First-principles data

When MoSTe (R3m) (+2% biaxial strain in the (0001) plane) is calculated with rev-vdW-DF2, the average volume per atom is 21.7 Å3/atom. When ZrAg2In4 (P4/mmm) is calculated with PET-MAD-S 1.6 (machine-learned potential), the elastic stiffness coefficient c44 is 29.80 GPa, the νH is 0.315, the longitudinal acoustic velocity (polycrystalline average) is 3.613 km/s, the polycrystalline transverse sound velocity is 1.877 km/s and the Debye temperature from elastic wave velocities is 223.1 K. We ran GAM on TiIn (P4/mmm) and found that its electronic DOS in a window of about ±0.2 eV centered on the Fermi energy is 1.005 states/eV per atom and its mean Fermi velocity ⟨vF⟩ is 3.181 10⁵ m/s. When SnAlZr6 (P4/mmm, no. 123) is calculated with DFT-PBEsol, the electronic DOS in a window of about ±0.2 eV centered on the Fermi energy is 0.888 states/eV per atom, the Hill-averaged shear modulus GH is 46.73 GPa, the polycrystalline Young's modulus (Hill) is 122.5 GPa, the elastic stiffness coefficient c11 is 138.6 GPa, the elastic stiffness coefficient c12 is 89.21 GPa and the elastic stiffness coefficient c13 is 95.23 GPa.